Simulation summary

According to r²SCAN+rVV10, HgZnSe2 (space group Pmn21, no. 31) has a hole mass along the a-axis of 0.15 m_e, a hole eff. mass (b direction) of 1.5 m_e and a c-axis hole effective mass of 1.5 m_e.
According to HSE06, AuIrS2 (space group R-3m, no. 166) has a calculated min. direct gap of 2.50 eV, a calculated band gap with SOC of 2.09 eV and a calculated lowest direct bandgap including spin-orbit interaction of 2.51 eV.
At the r2SCAN level, TaRhP (space group Pnma, no. 62) shows a worst-axis ρ0λ of 17.2 ×10⁻¹⁶ Ω m².
According to r²SCAN+rVV10, NH4PO2F2 (space group Pnma) has a 2p-projected electron count per O site in the occupied bands of 5.0, a barycentre of the filled part of the O 2p band referenced to the valence band edge Ev of -1.59 eV, a 2p-projected electron count per F site in the occupied bands of 5.5 and a barycentre of the filled part of the F 2p band referenced to the valence band edge Ev of -4.89 eV.
According to r2SCAN, Sc2MgAg (space group Fm-3m, no. 225) has a Sc-3d N(EF) per eV per Sc atom of 1.18 and an Ag-4d N(EF) per eV per Ag atom of 0.10.
At the r²SCAN+rVV10 level, Sr(SH)I (space group P63mc) shows a convex hull distance ΔE_hull of 0.0 meV per atom, a cohesive energy Ec of 3.63 eV atom⁻¹, a D_calc of 3.51 g/cm³ and an energy of formation including the spin-orbit interaction of -1.416 eV atom⁻¹.
According to r2SCAN, CrNi2Ir (space group Pmm2, no. 25) has an electronic density of states at the Fermi level N(EF) of 0.91 per eV per atom.
According to r2SCAN, Ta4WMn5 (space group P4/mmm, no. 123) has a worst-axis ρ0λ of 28.3 ×10⁻¹⁶ Ω m².
At the r²SCAN+rVV10 shifted to the HSE06 gap level, Tl4AtCl3 (space group Cmmm) shows a calculated absorption onset relative to the band gap of 0.30 eV, a direct absorption edge (α = 10 μm⁻¹) of 3.58 eV, a direct absorption coefficient at 589 nm of 0.00 per μm and an ideal PCE at 0.5 μm absorber thickness (direct transitions only) of 8.5 %.
At the r2SCAN level, TiVAl (space group P63/mmc) shows an electronic density of states at the Fermi level N(EF) of 0.39 per eV per atom.
At the r²SCAN+rVV10 level, α-Cu(H2PO2)2 shows an electric field gradient (EFG) Vzz at copper nuclei of -14.3 ×10²¹ V/m², a Cu quadrupolar asymmetry parameter ηQ of 0.05, an unsigned quadrupole coupling constant (QCC) of Cu of 76.1 MHz, a highest pure quadrupole resonance frequency of copper of 38.0 MHz, an electric field gradient (EFG) Vzz at phosphorus nuclei of -2.05 ×10²¹ V/m² and a P quadrupolar asymmetry parameter ηQ of 0.71.
According to r2SCAN, NiRhPd2 (space group Cm) has an average volume per atom of 13.8 Å³ per atom.